crystal & symmetry & method & calculated energy band gap [eV] \\
\hline
La$_2$Ir & R$\bar{3}$m, No. 166 & r²SCAN & 0.00 \\